compound & symmetry & method & atomic volume [Å^3/atom] \\
\hline
ZnPtAg3 & Cm & PET-MAD-S 1.6 (machine-learned potential) & 16.2 \\